{"compound": "Zr5C3Sn2", "space_group": "P-1", "system": "neutral zirconium vacancy (site 2 of 3), 30-site supercell, all Δμ = 0 relative to the elemental phases", "method": "DFT (r2SCAN)", "formation energy [eV]": 4.54}
{"compound": "Ga8PAs6Sb", "space_group": "Pm", "system": "neutral Ga vacancy (site 3 of 8), 32-atom cell, from the pure elements", "method": "hybrid DFT (HSE06)", "remark": "doubtful: it includes the strain energy of another functional's geometry", "formation energy [eV]": 4.05}